formula & space group & method & net magnetization [Bohr magnetons per atom] \\
\hline
rhombohedral Sc₃Ti₄WN₈ & R3̄m, No. 166 & r2SCAN meta-GGA & 0.00 \\
tetragonal Cr₂TeO₆ & P4₂/mnm, No. 136 & HSE06 hybrid DFT & 0.00 \\